RPBE//rev-vdW-DF2 predicts that the reaction Hf(CH3NCH2)(N(CH3)2)* → Hf(N(CH3)2)* + CH3NCH2* on Hf/N-terminated HfN(100) (remark: the program warned about an electronic state; the saddle has no imaginary mode on a rigid slab) has an activation barrier from the adsorbed reactant of 2.12 eV.